Simulation summary

Within HSE06 ΔSCF on r²SCAN+rVV10 geometries, a surface Zn atom (bonded to 3 O, and to Cl of the adsorbate; 0.8 Å below the adsorbate-free surface's top heavy atom; one of 2 alike) beside reacted Cl2 (split into Cl (on Zn) and Cl (on O and Zn)) on clean surface of InGaZnO<sub>4</sub> in the amorphous phase (surface coverage 0.86 nm⁻²) (remark: its lab check passed, but had no case like this; one small patch, and a learned potential made the glass; other products may be lower) is found to have a Zn 2p3/2 BE shift from the substrate signal of 0.84 eV.